With r2SCAN+rVV10, we obtain for Zn(OH)2·3H2O in P1, no. 1 a V/N of 7.2 Å3/atom.

With r2SCAN+rVV10, we obtain for FeAsO3 in R-3, no. 148 a V/N of 13.3 Å3/atom.

Calculations on intermetallic K17Pb2 in C2/m, no. 12 with r2SCAN yield a V/N of 69.6 Å3/atom.

Calculations on LiCu4As2 in R-3m with r2SCAN yield a V/N of 14.8 Å3/atom.